First-principles data

One impact of a neutral 75 eV Ar atom on one-layer-thick 2D MoS2 (normal incidence, aimed 0.1 Å from the highest atom (S), path passing 0.10 Å from S at the top and 1.73 Å from Mo 1.6 Å below the top, slab at 0 K) was studied in RPBE on r2SCAN geometries (remark: not checked against measurements; a longer run might end differently; one trajectory, not a mean), where its lasting energy change (of the relaxed slab and whatever left it, at rest, over the untouched slab and the free projectile) equals 5.08 eV. Within r2SCAN+rVV10 on r2SCAN geometries, one impact of a neutral 25 eV Ar atom on α-cristobalite SiO2(101) with 4.9 Cl per nm² (incident along the normal, on a line that passes 1.52 Å from Cl 1.5 Å above the top and 1.48 Å from Si 0.5 Å below the top, slab at 0 K) (remark: not checked against measurements; one trajectory, not a mean) is found to have a lasting energy change (of the relaxed slab holding the Ar and whatever left it, at rest, over the untouched slab and the free projectile) of 1.58 eV. One impact of a neutral 35 eV Ar atom on silicon (100) (clean p(2×2) buckled-dimer starting surface, added fluorine coverage 13.5 nm⁻²) (impinging along the normal, aimed 0.1 Å from the highest Si, with the line 1.30 Å from an F atom 0.8 Å over the top and 1.50 Å from an F atom 0.6 Å over the top, surface at 0 K) was studied in PBEsol on r2SCAN geometries (remark: not checked against measurements; one trajectory, not a mean), where its lasting energy change (of the relaxed slab and whatever left it, at rest, over the untouched slab and the free projectile) equals 2.22 eV. Within PBEsol on r2SCAN geometries, one impact of a neutral 25 eV Ar atom on fluorinated m-HfO2(-111) (18.3 F/nm²) (incident along the normal, on a line that passes 1.88 Å from F 1.8 Å above the top and 1.18 Å from F 1.2 Å above the top, slab at 0 K) (remark: not checked against measurements; a longer run might end differently; one trajectory, not a mean; too near zero to tell its sign) is found to have a lasting energy change (of the relaxed slab and whatever left it, at rest, over the untouched slab and the free projectile) of 0.05 eV. Within r2SCAN+rVV10 on r2SCAN geometries, one impact of a neutral 5 eV O atom on monolayer hexagonal BN (h-BN), freestanding (incident along the normal, on a line that passes 0.71 Å from B at the top and 0.73 Å from N at the top, slab at 0 K) (remark: not checked against measurements; one trajectory, not a mean) is found to have a lasting energy change (of the relaxed slab holding the O and whatever left it, at rest, over the untouched slab and the free projectile) of -1.33 eV. One impact of a neutral 35 eV Ar atom on unterminated amorphous Al2O3 (normal incidence, aimed 0.1 Å from the highest atom (O), path passing 0.10 Å from O at the top and 1.49 Å from Al 0.5 Å below the top, slab at 0 K) was studied in RPBE on r2SCAN geometries (remark: not checked against measurements; one trajectory, not a mean; a learned potential made the glass), where its lasting energy change (of the relaxed slab and whatever left it, at rest, over the untouched slab and the free projectile) equals 1.81 eV. One impact of a neutral 15 eV Ar atom on bare (100) face of Si0.5Ge0.5 reconstructed into a p(2×2) pattern of tilted dimers (incident along the normal, aimed at a point 0.1 Å from the highest atom, which is Ge, on a line that passes 0.09 Å from Ge at the top and 1.84 Å from Ge 1.7 Å below the top, slab at 0 K) was studied in RPBE on r2SCAN geometries (remark: not checked against measurements; the slab is thin for this impact; not converged with the k-mesh; one trajectory, not a mean), where its lasting energy change (of the relaxed slab and whatever left it, at rest, over the untouched slab and the free projectile) equals 3.33 eV.